formula & system & functional & remark & barrier height for polarization switching [meV per formula unit] & energy of the polarization-reversed state with respect to the starting state, for a fixed dopant arrangement [meV per formula unit] & ferroelectric polarization Ps along c, half of the total reversal 2P_s [μC/cm²] \\
\hline
cation-codoped polar orthorhombic Hf0.5Zr0.5O2 containing Al (6.25% of cation sites) and Ta (6.25% of cation sites) & stress-free, one quasi-random Hf14Zr14Al2Ta2O64 cell, uniform polarization reversal with oxygen crossing the cation planes, through Pbcm & DFT (r2SCAN) & not checked against measurements & 158.0 & 2.5 & 76.8 \\
wurtzite ZnO with Cd on 8.33% of the cation sites & stress-free, one quasi-random Zn44Cd4O48 cell, uniform polarization reversal through the layered hexagonal structure & DFT-PBEsol & not checked against measurements & 117.4 & 0.0 & 83.6 \\